At the DFT-LDA level, H [Cmmm] (+0.75% shear strain between [010] and [100]) (remark: doubtful: this method may have relaxed the cell to another structure than the given one) shows an effective mass of electrons of 0.48 m₀.

At the DFT (PBE) level, MgGeN2 (magnesium germanium nitride) [P3m1] (remark: doubtful: the gap is so narrow that the bands may be inverted) shows an effective mass of electrons of 0.12 m₀.

At the GLLB-SC level, Li2Si2O5 (lithium disilicate) [Ccc2] (+2% biaxial strain in the (001) plane) shows an effective mass of electrons of 0.60 m₀.

According to DFT (PBEsol), YGe2NbO8 [I-4] (remark: doubtful: the k-points may have missed a band edge, or a crossing of bands) has an effective mass of electrons of 1.90 m₀.

At the r2SCAN meta-GGA level, WMoS2Te2 [Cm] shows an effective mass of electrons of 0.56 m₀.

According to PW91, ordered Si0.5Ge0.5 [Imm2] (+0.8% uniaxial strain along [100]) has an effective mass of electrons of 0.27 m₀.

At the DFT (PBEsol) level, AlZr2NbO8 [I-4] (-2% uniaxial strain along [001]) shows an effective mass of electrons of 1.30 m₀.

At the mBJ level, CdPbTe2 [P3m1] (on the lattice of CdHgTe2) shows an effective mass of electrons of 0.23 m₀.

At the DFT-LDA level, tetragonal zirconia shows an effective mass of electrons of 0.78 m₀.

According to PBEsol+D3, an atomically thin sheet of CdCl2 (cadmium chloride) has an effective mass of electrons of 0.44 m₀.

According to DFT-LDA, β-Cu2HgI4 [I-42m] (-1.2% uniaxial strain along [110]) (remark: doubtful: the gap is so narrow that the bands may be inverted) has an effective mass of electrons of 0.10 m₀.

According to r2SCAN meta-GGA, Hf2N2Se [P-3m1] (on the lattice of Hf2N2S) has an effective mass of electrons of 0.43 m₀.

According to DFT-LDA, ordered Ge0.5Si0.5O2 [C2] (-1.6% biaxial strain in the (001) plane) has an effective mass of electrons of 0.54 m₀.

According to DFT-LDA, Si2GeO6 [C222] (+2% biaxial strain in the (001) plane) has an effective mass of electrons of 0.54 m₀.

At the DFT (PBE) level, PbSnO3 (lead metastannate) [Amm2] shows an effective mass of electrons of 0.26 m₀.

At the DFT (PBE) level, LiSbO3 (lithium antimonate) [R-3] (-3% biaxial strain in the (11-20) plane) shows an effective mass of electrons of 0.43 m₀.

According to DFT (PBEsol), LuScSi2O7 [C2] (+0.8% biaxial strain in the (010) plane) (remark: doubtful: the differences between the cells may be largely numerical noise or rounding) has an effective mass of electrons of 2.18 m₀.

According to DFT (PBEsol), Zn2Cd3Sn3O8 [C2] has an effective mass of electrons of 0.91 m₀.

At the DFT (PBEsol) level, SnO2 [P42/nmc] (on the lattice of ZrO2) shows an effective mass of electrons of 0.15 m₀. As measured, unstrained SnO2 (P42/mnm) has an electron mass of 0.3 m_e (density-of-states).

According to DFT-LDA, an atomically thin sheet of InSe (indium monoselenide) (+1.5% biaxial strain in its plane) has an effective mass of electrons of 0.16 m₀.

According to PBEsol+U, ordered Sr0.5Ca0.5ZrO3 [P4/mmm] (on the lattice of SrCaTi2O6) has an effective mass of electrons of 0.43 m₀.

At the DFT (PBE) level, ZrSn2GeSi2N8 [Pm] (-3% uniaxial strain along [001]) shows an effective mass of electrons of 0.30 m₀.

According to DFT (PBEsol), BaPbHf2O6 [P4/mmm] (+5.4% shear strain between [100] and [001]) (remark: doubtful) has an effective mass of electrons of 0.86 m₀.

At the SCAN level, GaB5N6 [P-62m] (-0.8% biaxial strain in the (11-20) plane) (remark: doubtful) shows an effective mass of electrons of 0.70 m₀.